When monoclinic (P21/c) HfO2 with Al on 6.25% and Ti on 3.12% of cation sites and compensating vacancies on 1.56% of O sites (stress-free, Hf29Al2TiO63 SQS supercell, one configuration) is calculated with LDA (remark: not checked against measurements), the energy relative to the polar orthorhombic Pca2_1 phase is -41.1 meV per formula unit.

When a Si DB backed by three Si atoms near the Si(001)/HfO2 interface (0.7 Å into the Si from interface 2, the lower (001) face of Si against HfO2, total charge 0, reaction: Si• + HCl → Si-Cl + H) is calculated with r²SCAN (remark: one path at one site in one model; the released atom ends up bonded, not free; not checked against measurements), the initial-state energy, EIS, with the lone neutral dangling bond and HCl in the gas phase as the energy zero is 0.21 eV, the saddle-point energy relative to the neutral dangling bond and HCl at infinite separation is 0.25 eV and the total-energy change from separated reactants to separated products is 0.36 eV.